First-principles data

gallium(III) nitride, Sn_{Ga}-Mn_{Ga} associate, charge +1, spin 2, about C1 symmetry, nucleus: Ga with 4 N at 1.92 to 1.96 Å, 3.26 Å from the atom with the most spin; HSE06; e²qQ/h for ⁶⁹Ga: 10.8 MHz; nuclear quadrupole coupling asymmetry η: 0.70; ∫(ρ↑ − ρ↓) dV over the atom's Voronoi cell: 0.013 electrons; site-projected net spin of s character (PAW sphere): 0.004 electrons; PAW-sphere p spin population of the atom: 0.006 electrons; d contribution to the site's PAW-sphere spin magnetisation: 0.003 electrons
β-Ga2O3 in C2/m, Si on Ga's site next to Ti on Ga's site, charge +1, spin 1/2, on the Ga site with 4 O at a mean 1.84 Å and the Ga site with 6 O at a mean 2.00 Å, about Cs symmetry, nucleus: Ga with 4 O at 1.83 to 1.87 Å, 3.46 Å from the atom with the most spin, mean of 2 alike; HSE06; e²qQ/h for ⁶⁹Ga: 14.2 MHz; nuclear quadrupole coupling asymmetry η: 0.62; ∫(ρ↑ − ρ↓) dV over the atom's Voronoi cell: 0.000 electrons